Simulation summary

Within DD-RSH-CAM, an interstitial tungsten atom (Wᵢ) in CaF₂ in Fm3̄m, #225 is found to have a shortest W–F separation, defect charge +6 of 1.87 Å, a shortest W–F separation, defect charge +4 of 2.03 Å, a shortest W–F separation, defect charge +3 of 2.10 Å, a shortest W–F separation, defect charge +2 of 2.18 Å, a shortest W–F separation, defect charge +1 of 2.21 Å and a shortest W–F separation, defect charge 0 of 2.22 Å.

Within scalar-relativistic r2SCAN, the Mn + Cu system (two neutral atoms in free space) (lowest-lying state found, rV(r)/(Z_1Z_2) in atomic units) (remark: not checked against measurements) is found to have a φ(r = 1.2 Å) of 0.00338, a φ(r = 1.3 Å) of 0.00231, a φ(r = 1.4 Å) of 0.00151, a φ(r = 1.5 Å) of 0.000934, a φ(r = 1.6 Å) of 0.000524 and a φ(r = 1.8 Å) of 1.78e-05.

H on O's site in wurtzite ZnO in P63mc was studied in HSE06 (remark: this method missed its lab check), where its highest stable charge q equals 1 e and its lowest value of q among the stable charge states equals 0.00 e.

Within HSE06 ΔSCF on r2SCAN geometries, the complex formed by gallium at a substitutional site and selenium at a substitutional site (GaSi–SeSi) in Si-I (charge +1, atom: Ga with 3 Si at 2.37 Å and 1 Se at 2.65 Å, part of the defect) (remark: such values missed their lab check, which had only other elements; one k-point can split like atoms by about 0.3 eV) is found to have a Ga 2p core-level shift with respect to Ga_Si in the -1 charge state of 1.36 eV.

Within PBEsol ΔSCF on r2SCAN+rVV10 geometries, an O atom (in Cl3MoO; bonded to Mo) of the adsorbed product of the step MoOCl4 → MoOCl3* + Cl* on adsorbate-free Cu (111) facet (adsorbed at an areal density of 1.14/nm²) (remark: not checked against measurements; may be in another magnetic state; the product may have lower forms) is found to have an O 1s binding energy shift relative to O bonded to Mo in gas-phase MoOCl₄ (work function of the adsorbate-free surface added) of -3.98 eV.

dissociative ionization of gaseous SnCl₃(NCO) into SnCl₂(NCO) + Cl⁺ + 2 e⁻ by electron impact was studied in PBE0-D3(BJ)//ωB97X-D3(BJ) (remark: not checked against measurements), where its minimum energy thermochemically required for the reaction at 0 K equals 16.48 eV.

Within LAK on r2SCAN geometries, Ge-substituted InAs (F-43m, 3.7% Ge occupancy on the As site, 6.6×10²⁰ cm⁻³) (periodically repeated neutral impurity, at the pure host's r2SCAN+rVV10 lattice constants, SOC not included) (remark: not checked against measurements) is found to have a VBM shift upon doping, with host-core alignment of 0.160 eV, a retained spectral weight at the valence band maximum (VBM) of 86 %, a Ge character at the top of the valence band of 10 %, a host-core-aligned shift of the conduction band minimum (CBM) with doping of 0.080 eV, a retained spectral weight at the conduction band minimum (CBM) of 98 % and a CBM weight on Ge of 1.4 %.

one Sn atom on free-standing monolayer 1T-PtSe2 with one Pt vacancy was studied in HSE06+rVV10 on r2SCAN+rVV10 geometries (remark: not checked against measurements; may not be converged; the atom pulls one of the sheet's from its place; a trap on the path costs more to leave; from below, a trap on the path costs more to leave; assumes that the spin changes freely; leaving the opening costs more), where its activation energy for passing through the sheet from above, starting from the landing site equals 1.12 eV and its bottom-to-top penetration barrier (E_b) from the as-landed adsorbed state equals 1.13 eV.

Within ωB97X-D3(BJ), gaseous W(CO)(NH3) (name: ammine(carbonyl)tungsten) is found to have a q_Hirshfeld(W) of -0.18 e, a net Hirshfeld charge on coordinated CO of -0.10 e, a net charge on the ammine ligand from Hirshfeld population analysis of 0.28 e, a Hirshfeld spin population ρ_spin(W) of 3.37, a Hirshfeld spin population of the CO ligand of 0.59 and a Hirshfeld spin on the ammonia ligand of 0.04.

The etch step (*Ge)3GeH + HF(g) + H2O(g) → (*Ge)2GeHF + *GeH + H2O(g) (HF breaking the Ge-Ge back bond, with H2O as the proton's relay) on Ge(111):H (1 H per top Ge) (lateral cell size: 1.25 nm²) was studied in r2SCAN+rVV10, where its ΔZPE‡ (relative to the adsorbed state) equals -0.15 eV, its transition-state ZPVE relative to that of the separated reactants equals 0.00 eV, its zero-point vibrational energy (ZPVE) correction to the coadsorption energy of the two unreacted molecules equals 0.15 eV and its zero-point correction ΔE_ZPE to the energy of reaction from isolated reactants to isolated products equals 0.01 eV.

An In atom (neighbours O at 2.02, 2.05, 2.13, 2.14 and 2.62 Å; nearest metal Zn at 3.08 Å; 2.41 Å from the defect) at an O vacancy (charge +2; the missing O was bonded to 3 In and 1 Zn; nearest metals In at 2.2 Å, In at 2.4 Å, In at 2.8 Å, In at 3.3 Å and Zn at 3.5 Å) in underdense amorphous InGaZnO₄ of density 5.53 g/cm³ was studied in r2SCAN ΔSCF (remark: not checked against measurements; a learned potential made the glass; includes a lasting rearrangement of the glass; without the cell's charged background, about 0.2 eV higher per unit of positive charge), where its In 3d binding energy relative to the average for indium in the defect-free film equals 0.16 eV.

Within r²SCAN, the complex formed by a substitutional carbon impurity at the oxygen site and a substitutional carbon impurity at the silicon site (CO–CSi) in α-quartz SiO₂ (charge +1, C1 symmetry, atom: the defect's C with the longer distance to its nearest O, with 1 O, 1 C and 1 Si as neighbours) is found to have an Einstein wavenumber ν̃_E in the stiffest direction with the remaining atoms held fixed of 1042 cm-1, an Einstein-oscillator wavenumber ν̃_E for one atom vibrating along its second-stiffest axis in an otherwise rigid lattice of 951 cm-1 and a lowest vibrational wavenumber from the single-atom partial Hessian (all other atoms frozen) of 455 cm-1.

Within r2SCAN-D4//ωB97X-D3(BJ), the gas-phase reaction SiCl(CH3)3 + Si(OOH)(OSiH3)3 → Si(CH3)3(OOSi(OSiH3)3) + HCl (second reactant: a molecular model of a hydroperoxide; surface modeled: silica) (remark: not checked against measurements) is found to have a ΔH_rxn at 298 K of -5.3 kJ/mol.

Within r2SCAN+rVV10//rev-vdW-DF2, the reaction Ti(N(CH3)2)3Cp(g) + 15/4 [AlH(CH3)2]2(g) → TiAl(s) + 13/2 Al(CH3)3(g) + 3 HCN(g) + 7/2 CH4(g) (remark: this method missed its lab check, putting depositions too far uphill) is found to have an electronic energy change of the reaction, ΔE of 5.20 eV, a Gibbs reaction energy at 200 °C, all gases at 1 bar each of -1.77 eV, a Gibbs reaction energy at 300 °C, all gases at 1 bar each of -3.16 eV and a Gibbs reaction energy at 400 °C, all gases at 1 bar each of -4.53 eV.

the Rh(111) surface reaction step Al(CH₃)₃(s) + RhCl₃(s) → Al(CH₃)₃Cl(s) + RhCl₂(s), with (s) denoting an adsorbed surface species was studied in harmonic transition-state theory on optB88-vdW//rev-vdW-DF2 (remark: the same calculation in rev-vdW-DF2 missed its lab check on barriers; a pose with a barely broken bond is lower; close to its periodic image, so may depend on the cell's size; only an estimate, as no saddle converged; further bonds break past the saddle), where its base-10 logarithm of the per-site reverse rate constant in s⁻¹ at 300 °C and unit coverages equals 13.1.

Within HSE06, α-La₃Al₁₁ (crystal structure from r²SCAN, cell edges a, b, c in order of increasing length) is found to have a ballistic conductance per unit area across the (111) plane of 0.280 ×10¹⁵ S/m².

vacancy-compensated Ga-doped Pca2₁ ZrO₂, Ga on 6.25% of cation sites and vacancies on 1.56% of O sites ((001) thin film under +3% biaxial strain, one quasirandom Zr₃₀Ga₂O₆₃ supercell) was studied in PBEsol (remark: not checked against measurements; the polar phase is strongly distorted), where its unit-cell dimension a equals 5.405 Å, its lattice parameter b equals 5.192 Å and its unit-cell dimension along the c axis equals 4.982 Å.

SiHCl₃* → SiHCl₂* + Cl* on Ir(111) was studied in harmonic transition-state theory on rev-vdW-DF2 (remark: this method missed its lab check on barriers; it probably has a faster way to split; the saddle is mainly another motion than the bond's breaking), where its log10(k_f/s⁻¹) at 200 °C equals 6.7, its log10(k_f/s⁻¹) at 300 °C equals 7.6, its log10(k_f/s⁻¹) at 400 °C equals 8.2, its base-10 logarithm of the per-site reverse rate constant in s⁻¹ at 300 °C and unit coverages equals -3.8 and its log10 of the probability of reaction per surface impingement from the gas at 300 °C equals -4.6.

the reaction C2H5* → CH3* + CH2* on Ni-terminated δ-Ni2Si(100) (axes b < a < c) was studied in harmonic transition-state theory on rev-vdW-DF2 (remark: this method missed its lab check on barriers), where its log10(k_f/s⁻¹) at 200 °C equals 3.1, its log10(k_f/s⁻¹) at 300 °C equals 4.9, its log10(k_f/s⁻¹) at 400 °C equals 6.2 and its base-10 logarithm of the per-site reverse rate constant in s⁻¹ at 300 °C and unit coverages equals 8.0.

Co migration by the vacancy mechanism in RuAl in Pm-3m (on Al's site, paired with a vacancy of Al, rich limits set by the pure elements or spontaneous vacancies, ignoring other compounds) was studied in optB86b-vdW on r2SCAN geometries (remark: the same calculation in r2SCAN missed its lab check; an upper bound; the vacancy wasn't relaxed in its final electronic state; diffusion in real samples may be far faster), where its activation energy of diffusion with equilibrium vacancies, Ru-rich equals 5.39 eV and its activation energy of diffusion with equilibrium vacancies, Al-rich equals 6.65 eV.

The reaction Ru(PhEt)(Et-chd) → Ru(PhEt)* + Et-chd* (Ru(PhEt)(Et-chd) = (1-ethyl-1,4-cyclohexadiene)(ethylbenzene)ruthenium) at a full inhibitor layer of acetic acid (bound by AcOH → C2H3O2* + ½ H2; 7.6 per nm²) on bare (0001) face of ruthenium (1.57 nm² periodic slab model) was studied in optB88-vdW//r2SCAN+rVV10 (remark: not checked against measurements; a structure isn't fully relaxed; a surface atom is drawn up, over an unknown barrier; from a constrained structure, not a true saddle; its electronic state is in doubt), where its saddle-point energy relative to the isolated reactants equals 5.44 eV, its activation barrier from the adsorbed state equals 6.12 eV and its transition-state energy difference between the inhibited and uninhibited surfaces (inhibited − uninhibited, each at its best site) equals 7.26 eV.

Within r2SCAN+rVV10//rev-vdW-DF2, AlH2Cl adsorbed on Al/Sc-terminated Al3Sc(111) (remark: the same calculation in rev-vdW-DF2 missed its lab check on binding energies; some starts fell apart, so it may be short-lived) is found to have a harmonic free energy of adsorption at 10 Pa and 200 °C of -0.63 eV, a harmonic free energy of adsorption at 10 Pa and 300 °C of -0.38 eV and a harmonic free energy of adsorption at 10 Pa and 400 °C of -0.13 eV.

A substitutional magnesium impurity at the gallium site (MgGa) in β-Ga₂O₃ (Ga site with 6 O ligands, mean bond length 2.00 Å, net spin moment 2 μB when the charge is +1 and 1 μB when it is 0, metastable geometry at charge 0) was studied in HISS (remark: the carrier changes its orbital on the way; the host also self-traps holes; such barriers missed their lab check, and real ones can be far lower), where its E_b,p (classical, CC diagram, q = 0 before capture) equals 0.02 eV and its Marcus-theory energy barrier to hole capture, initial charge 0 equals 0.01 eV.

Within PBEsol, carbon interstitial at the Σ5 (310)[001] symmetric tilt GB in RhAl (CsCl structure type) (one solute per 0.84 nm² of boundary area) (remark: not checked against measurements) is found to have a Rice-Wang change in work of separation per solute atom, solute left in its as-cleaved position (negative if embrittling) of 0.36 eV.